Calculated properties

We ran PBE on delafossite copper aluminum oxide (No. 166) ((0001)-plane biaxial strain: +2.4%) and found that its total energy per atom referenced to zero strain is 10.96 meV/atom and its direction-averaged in-plane stress σ_ip (positive for tension) is 7.106 GPa.
When hcp ruthenium (No. 194) ((10-10)-plane biaxial strain: +3%) is calculated with PET-OMAD-S (machine-learned potential), the total energy per atom referenced to zero strain is 46.25 meV/atom and the direction-averaged in-plane stress σ_ip (positive for tension) is 17.38 GPa.
We ran PET-OMat-S (machine-learned potential) on HgMnSSe (Cm) (+4.5% biaxial strain in the (001) plane, other dimensions held) (remark: doubtful) and found that its total energy per atom referenced to zero strain is 33.05 meV/atom and its direction-averaged in-plane stress σ_ip (positive for tension) is 4.056 GPa.
We ran PBE on PdNiIn3 (No. 156) (under uniaxial strain of +1.5% in the [0001] direction) (remark: doubtful) and found that its total energy per atom referenced to zero strain is 1.800 meV/atom.
When a sheet of SnSiSSe3 (+2.4% biaxial strain in its plane) is calculated with MACE-MPA-0 (machine-learned potential), the total energy per atom referenced to zero strain is 12.74 meV/atom and the mean in-plane stress (σ_xx + σ_yy)/2 (negative in compression) is 2.083 N/m.
When FeCoNi2 (Pmm2) (+0.8% biaxial strain in the (010) plane) is calculated with MEAM (force field), the total energy per atom referenced to zero strain is 1.296 meV/atom and the direction-averaged in-plane stress σ_ip (positive for tension) is 2.283 GPa.
When Pb4SnS5 (No. 71) (+2.25% shear, axes [100] and [001]) is calculated with PET-OMAD-S (machine-learned potential), the total energy per atom referenced to zero strain is 2.534 meV/atom and the τ_shear is 1.425 GPa.
We ran SevenNet-0 (machine-learned potential) on MnFe2CoB2 (No. 8) ((001)-plane biaxial strain: -0.8%) and found that its total energy per atom referenced to zero strain is 1.211 meV/atom and its direction-averaged in-plane stress σ_ip (positive for tension) is -2.756 GPa.